Formula  Space group  Method  D(E) averaged from about 0.2 eV below to about 0.2 eV above EF [states/eV per atom]  Fermi-surface average of vF [10⁵ m/s]  Near-EF spin polarization [%]  Largest atomic spin magnetic moment [μB]
cubic Ir₂GeSi  Fm3̄m  r2SCAN+D3(BJ)  0.490  6.135  -11.68  0.535